Simulation summary

Q: What does PBEsol+DMFT give for CrPdAs in P-62m, #189?
A: The long-time d-shell moment in the paramagnet (maximum over sites) is 3.321 μB and the largest instantaneous d-shell magnetic moment is 3.599 μB.

Task: estimate the PBEsol+DMFT result for Ti on the Cd site in zinc-blende CdS in F-43m, #216 (1 out of 16).
Answer: long-time d-shell moment in the paramagnet (maximum over sites) 1.928 μB and largest instantaneous d-shell magnetic moment 2.121 μB

Task: estimate the PBEsol+DMFT result for Ba2MnS3 in Pnma, #62 (remark: not the ground state).
Answer: long-time d-shell moment in the paramagnet (maximum over sites) 4.733 μB and largest instantaneous d-shell magnetic moment 4.761 μB

Q: What does PBEsol+DMFT give for the (110) CrRh2Te4 surface in C2/m, #12 (11.3 Å thick film)?
A: The long-time d-shell moment in the paramagnet (maximum over sites) is 3.610 μB and the largest instantaneous d-shell magnetic moment is 3.815 μB.

Q: What does PBEsol+DMFT give for Mg2TiAu3 in P4/mmm?
A: The long-time d-shell moment in the paramagnet (maximum over sites) is 0.647 μB, the largest instantaneous d-shell magnetic moment is 1.750 μB and the quasiparticle mass enhancement factor m*/mb is 1.520.

Task: estimate the PBEsol+DMFT result for TlCdCrCl6 in P312, #149.
Answer: long-time d-shell moment in the paramagnet (maximum over sites) 3.064 μB and largest instantaneous d-shell magnetic moment 3.222 μB

Task: estimate the PBEsol+DMFT result for InFeF3 in Pm-3m, #221.
Answer: long-time d-shell moment in the paramagnet (maximum over sites) 3.911 μB and largest instantaneous d-shell magnetic moment 3.922 μB

Task: estimate the PBEsol+DMFT result for Ru substituting for Sn in 2H-SnS2 in P-3m1 (1 in 9).
Answer: long-time d-shell moment in the paramagnet (maximum over sites) 1.325 μB and largest instantaneous d-shell magnetic moment 1.897 μB

Task: estimate the PBEsol+DMFT result for MnNi6Ga in P4/mmm, #123.
Answer: long-time d-shell moment in the paramagnet (maximum over sites) 3.391 μB and largest instantaneous d-shell magnetic moment 3.591 μB

Task: estimate the PBEsol+DMFT result for Cr on the Ga site in alpha-AgGaO2 in R-3m, #166 (1 out of 7).
Answer: long-time d-shell moment in the paramagnet (maximum over sites) 2.941 μB and largest instantaneous d-shell magnetic moment 3.077 μB

Q: What does PBEsol+DMFT give for Al on the Ni site (site 2 of 3) in Fe3Pt2Ni5 in P4/mmm, #123 (20% Al-doped)?
A: The long-time d-shell moment in the paramagnet (maximum over sites) is 2.441 μB and the largest instantaneous d-shell magnetic moment is 2.707 μB.

Q: What does PBEsol+DMFT give for FePt2Ni in P4mm?
A: The long-time d-shell moment in the paramagnet (maximum over sites) is 2.530 μB and the largest instantaneous d-shell magnetic moment is 2.758 μB.

Task: estimate the PBEsol+DMFT result for MoCoNi2 in Cmcm, #63.
Answer: long-time d-shell moment in the paramagnet (maximum over sites) 0.170 μB, largest instantaneous d-shell magnetic moment 1.780 μB and quasiparticle mass enhancement factor m*/mb 1.368

Task: estimate the PBEsol+DMFT result for Ti4NiCo in P4/mmm, #123.
Answer: long-time d-shell moment in the paramagnet (maximum over sites) 0.324 μB, largest instantaneous d-shell magnetic moment 1.661 μB and quasiparticle mass enhancement factor m*/mb 1.334

Task: estimate the PBEsol+DMFT result for N substituting for B in RuB in P-6m2 (25% N).
Answer: long-time d-shell moment in the paramagnet (maximum over sites) 0.063 μB and largest instantaneous d-shell magnetic moment 1.567 μB

Q: What does PBEsol+DMFT give for a (10-11) surface slab of Ni2AuIn4 (~7 Å thick, indexed on the ordered crystal's axes, outermost In replaced by Ag)?
A: The long-time d-shell moment in the paramagnet (maximum over sites) is 0.079 μB, the largest instantaneous d-shell magnetic moment is 0.947 μB and the quasiparticle mass enhancement factor m*/mb is 1.189.